Calculations on Hf2ZrTi3N6 [C2/m] (uniaxially strained by +0.8% along [100]) with DFT-r2SCAN yield a lowest zone-center optical phonon frequency (negative if imaginary) of 71.59 cm⁻¹.
With DFT-r2SCAN, we obtain for GaAl2As3 [Imm2] (at 2 GPa) a lowest zone-center optical phonon frequency (negative if imaginary) of 84.50 cm⁻¹, a direction-averaged lattice contribution to the thermal conductivity at 300 K of 50.10 W m-1 K-1 and an isotopically pure lattice thermal conductivity κ_pure at 300 K, averaged over x, y and z of 50.80 W m-1 K-1.
With PET-OMat-S (machine-learned potential), we obtain for CuNi5B6 [Cm] a lowest zone-center optical phonon frequency (negative if imaginary) of 146.1 cm⁻¹.
Calculations on CaF2 (calcium fluoride) [P42/mnm] with DFT-PBEsol yield a lowest zone-center optical phonon frequency (negative if imaginary) of 50.01 cm⁻¹.
With Stillinger-Weber (force field), we obtain for Cd3ZnSe4 [Amm2] a lowest zone-center optical phonon frequency (negative if imaginary) of 73.46 cm⁻¹.
Calculations on SiP (silicon phosphide) [R3m] (at the lattice parameters of GeP) with rVV10 yield a lowest zone-center optical phonon frequency (negative if imaginary) of 104.5 cm⁻¹.
With rVV10, we obtain for Ti2Mo2S5Se3 [P3m1] (+1.12% shear strain between [11-20] and [1-100]) a lowest zone-center optical phonon frequency (negative if imaginary) of 14.39 cm⁻¹.
Calculations on LuHTeSe [Pm] (at the lattice parameters of YHTeSe) with PET-MAD-S 1.6+D3(BJ) (machine-learned potential) yield a lowest zone-center optical phonon frequency (negative if imaginary) of 46.01 cm⁻¹.
Calculations on Pb2ZnO3 [Immm] with DFT-PBEsol yield a lowest zone-center optical phonon frequency (negative if imaginary) of -129.8 cm⁻¹.
Calculations on ScCuSnS3 [Ama2] with PET-OMat-S (machine-learned potential) yield a lowest zone-center optical phonon frequency (negative if imaginary) of 47.91 cm⁻¹.
Calculations on SrZnO2 [Pnma] (at 8 GPa) with DFT-HSE06 yield a lowest zone-center optical phonon frequency (negative if imaginary) of 37.25 cm⁻¹.
Calculations on monoclinic arsenic triselenide ((010) in-plane biaxial strain of +2.25%, no out-of-plane cell relaxation) with r2SCAN+D3(BJ) yield a lowest zone-center optical phonon frequency (negative if imaginary) of 18.25 cm⁻¹.
Calculations on NiSiP [F-43m] with DFT-PBEsol yield a lowest zone-center optical phonon frequency (negative if imaginary) of 230.0 cm⁻¹.
With vdW-DF2, we obtain for ZrPtPd2 [P4/mmm] a lowest zone-center optical phonon frequency (negative if imaginary) of 100.6 cm⁻¹.
Calculations on niobium gallium carbide MAX phase [P63/mmc] (-0.75% biaxial strain parallel to (0001)) with MACE-MPA-0 (machine-learned potential) yield a lowest zone-center optical phonon frequency (negative if imaginary) of 77.66 cm⁻¹.
With PET-OMat-S (machine-learned potential), we obtain for ZrSnO4 [I-4m2] (+2.4% biaxial strain in the (001) plane) a lowest zone-center optical phonon frequency (negative if imaginary) of 132.4 cm⁻¹, a direction-averaged lattice contribution to the thermal conductivity at 300 K of 14.44 W m-1 K-1, a lattice thermal conductivity perpendicular to the c axis at 300 K of 16.64 W m-1 K-1, a c-axis κ_lat at 300 K of 10.04 W m-1 K-1 and an isotopically pure lattice thermal conductivity κ_pure at 300 K, averaged over x, y and z of 14.66 W m-1 K-1.
With MACE-MPA-0+D3(BJ) (machine-learned potential), we obtain for Ba2InBiO6 [Fm-3m] a lowest zone-center optical phonon frequency (negative if imaginary) of -108.6 cm⁻¹.
With DFT (LDA), we obtain for InCl3 (indium(III) chloride) [R-3] (under an applied pressure of 3 GPa) a lowest zone-center optical phonon frequency (negative if imaginary) of 65.59 cm⁻¹.
Calculations on Ga3BP4 [Amm2] with DFT-r2SCAN yield a lowest zone-center optical phonon frequency (negative if imaginary) of 86.73 cm⁻¹, a direction-averaged lattice contribution to the thermal conductivity at 300 K of 33.57 W m-1 K-1 and an isotopically pure lattice thermal conductivity κ_pure at 300 K, averaged over x, y and z of 35.18 W m-1 K-1.
With DFT (LDA), we obtain for Cd3SnSe4 [I-42m] (on the lattice of Cd3ZnSe4) a lowest zone-center optical phonon frequency (negative if imaginary) of -50.70 cm⁻¹.
Calculations on MnPtCu2 [I4/mmm] (+3% uniaxial strain along [110]) with DFT-r2SCAN yield a lowest zone-center optical phonon frequency (negative if imaginary) of 145.6 cm⁻¹.
Calculations on ordered Ge0.25Sn0.625Si0.125 [Cmm2] (-1.5% biaxial strain parallel to (001)) with DFT-r2SCAN yield a lowest zone-center optical phonon frequency (negative if imaginary) of 43.22 cm⁻¹.
Calculations on NaCdIrH6 [F-43m] (under an applied pressure of 2.5 GPa) with DFT-r2SCAN yield a lowest zone-center optical phonon frequency (negative if imaginary) of 81.11 cm⁻¹.
With DFT-PBEsol, we obtain for double perovskite strontium aluminum niobate (+3% biaxial strain parallel to (111)) a lowest zone-center optical phonon frequency (negative if imaginary) of -44.52 cm⁻¹.
Calculations on ordered Al0.25In0.75P [P-43m] (uniaxially strained by -1% along [111]) with DFT-PBEsol yield a lowest zone-center optical phonon frequency (negative if imaginary) of 63.32 cm⁻¹.
With DFT-r2SCAN, we obtain for K3Mg2F7 [I4/mmm] a lowest zone-center optical phonon frequency (negative if imaginary) of 80.67 cm⁻¹, a direction-averaged optical dielectric constant of 1.987, a directionally averaged long-wavelength refractive index of 1.409 and a birefringence Δn (ne − no) of -0.002.
Calculations on VIrGe [F-43m] with DFT-PBEsol yield a lowest zone-center optical phonon frequency (negative if imaginary) of 217.9 cm⁻¹ and a birefringence Δn (ne − no) of 0.000.
Calculations on YZrIn2 [Fm-3m] with DFT-HSE06 yield a lowest zone-center optical phonon frequency (negative if imaginary) of 114.7 cm⁻¹.
With MACE-MPA-0 (machine-learned potential), we obtain for Rb2WOCl5 [I4mm] a lowest zone-center optical phonon frequency (negative if imaginary) of -44.43 cm⁻¹.
Calculations on SnHfSSe3 [P3m1] with rVV10 yield a lowest zone-center optical phonon frequency (negative if imaginary) of 22.63 cm⁻¹.
With DFT-HSE06, we obtain for Be2ZnHgS4 [P-42m] (+1% biaxial strain in the (001) plane, other dimensions held) a lowest zone-center optical phonon frequency (negative if imaginary) of 68.41 cm⁻¹.
Calculations on Ga2AlN2Sb [P3m1] with DFT-HSE06 yield a lowest zone-center optical phonon frequency (negative if imaginary) of 41.22 cm⁻¹.